| crystal | space group | theory | remark | result |
|---|---|---|---|---|
| monoclinic lanthanum aluminum gallium germanide La6Al3Ga2Ge | C2 | r²SCAN | - | mean Ga–neighbor distance (2 nearest neighbors) 2.623 Å; mean Ge–neighbor distance (2 nearest neighbors) 2.619 Å |
| InGa2N2As | Cm | r²SCAN | - | mean Ga–neighbor distance (2 nearest neighbors) 1.990 Å |
| monoclinic yttrium gallium silicide Y4GaSi3 | Cm | r²SCAN | - | mean Ga–neighbor distance (2 nearest neighbors) 2.538 Å; mean Si–neighbor distance (2 nearest neighbors) 2.514 Å |
| Ta3Ga2B2 | Immm | r²SCAN | doubtful | mean Ga–neighbor distance (2 nearest neighbors) 2.149 Å |